{"formula": "4H-SiC", "sg": "P63mc", "case": "F on C's site next to interstitial F, in its lowest form at each charge", "xc": "DD-r²SCAN", "remark": "not checked against measurements", "(+/0) CTL above the VBM [eV]": 2.85, "d(ET − EV)/dp, +1/0 level [meV/GPa]": 6, "pressure dependence of the (+1/0) level depth below EC, d(EC − ET)/dP [meV/GPa]": -3}